monoclinic K<sub>4</sub>Au<sub>4</sub>SeS<sub>3</sub> (Pm); DFT-r2SCAN; crystal density: 4.898 g/cm^3; mean nearest-neighbour distance: 2.610 angstrom; lattice parameter a: 5.899 angstrom; lattice constant b: 6.135 angstrom; unit-cell parameter c: 10.49 angstrom; angle β between the conventional lattice vectors a and c: 90.63 °
TaV2N3 (P4/mmm); DFT-PBEsol; crystal density: 8.301 g/cm^3; mean nearest-neighbour distance: 1.974 angstrom; lattice parameter a: 4.096 angstrom; unit-cell parameter c: 3.873 angstrom; average nearest-neighbor distance at the 4-coordinate V site: 1.992 angstrom